r²SCAN+rVV10 predicts that the band of the Si-C stretch of CH3 bonded to Si (mixed with the skeletal bend at Si bonded to C, two N and O; one mode per cell) at the reacting site after the step O-H* + SiMe2(NMe2)2 → O-SiMe(NMe2)2* + CH4 on amorphous SiO2 with 4.1 OH per nm² (1.5 nm² cell) (remark: such values missed their lab check in r2SCAN+rVV10; one small patch, and a learned potential made the glass; the product may have lower forms) has a harmonic vibrational wavenumber ν̃ of 769 cm⁻¹ and a harmonic frequency of the deuterated isotopologue (D replacing H) of 715 cm⁻¹. GGA-PBEsol gives the band of the bend of SiH bonded to three Si (4 modes per cell) at the reacting site before the step Cl* + H* → HCl(g) (at two bonded surface atoms (Ge-Cl and Ge-H)) on Si(110) covered with hydrogen except at the reacting site (1.3 nm² supercell) a harmonic vibrational frequency (intensity-weighted average) of 585 cm⁻¹. rev-vdW-DF2 predicts that the band of the N-H stretch of NH bonded to two Si (the lower in wavenumber of 2 such; one mode per cell) at the reacting site after the step N-H* + Hf(OMe)4 → N-Hf(OMe)3* + MeOH on β-Si3N4(0001) with 6.0 NH2 and 6.0 NH per nm² (1.5 nm² cell) (remark: such values missed their lab check in r2SCAN+rVV10; the product may have lower forms) has a harmonic vibrational wavenumber ν̃ of 3369 cm⁻¹.